Simulation summary

Q: What does PBEsol give for tetragonal SrMgHf2O6 (I-42m)?
A: The effective mass of electrons is 0.41 mₑ.

Q: What does r2SCAN give for tetragonal BaSrO2 (P4/mmm)?
A: The effective mass of electrons is 0.50 mₑ.

Task: estimate the PBE+D3(BJ) result for a sheet of BiTeI (P3m1) (1 layer).
Answer: effective mass of electrons 0.19 mₑ

Q: What does WC give for orthorhombic InScN2 (Pmmn)?
A: The effective mass of electrons is 0.70 mₑ.

Task: estimate the LDA result for orthorhombic Mg4ZnO5 (Immm).
Answer: effective mass of electrons 0.33 mₑ

Q: What does r2SCAN give for monoclinic InGaAl2Sb4 (Pm)?
A: The effective mass of electrons is 0.07 mₑ.

Q: What does PBE give for Ca3CdC4O12 (P-1)?
A: The effective mass of electrons is 1.12 mₑ.

Q: What does PBEsol give for tetragonal TiSiO4 (I-4m2) (remark: doubtful)?
A: The effective mass of electrons is 1.06 mₑ.

Task: estimate the PBE+D4 result for a nanosheet of monoclinic In4TeSSe2 (Cm) (thickness of 2 layers).
Answer: effective mass of electrons 0.17 mₑ

Task: estimate the PBEsol result for Cd2MnS3 (Imm2).
Answer: effective mass of electrons 0.07 mₑ

Task: estimate the PBE+D3(BJ) result for a nanosheet of monoclinic BiSb3Te6 (Pm) (thickness of 2 layers).
Answer: effective mass of electrons 0.09 mₑ

Q: What does r2SCAN+rVV10 give for a sheet of InTe (P63/mmc) (3 layers)?
A: The effective mass of electrons is 0.31 mₑ.

Task: estimate the LDA result for monoclinic InGaBAlP4 (Pm).
Answer: effective mass of electrons 0.50 mₑ

Task: estimate the r2SCAN result for triclinic H5AsP2O10 (P-1).
Answer: effective mass of electrons 0.93 mₑ

Q: What does LDA give for monoclinic Mo4S3Te2Se3 (Pm) (remark: doubtful)?
A: The effective mass of electrons is 0.53 mₑ.

Task: estimate the PBE result for Sn2GeCSi4O16 (C2).
Answer: effective mass of electrons 0.69 mₑ